crystal; space group; method; Y-site bond length averaged over the 5 nearest neighbours [Å]
YAlN2; C2/m; r²SCAN; 2.343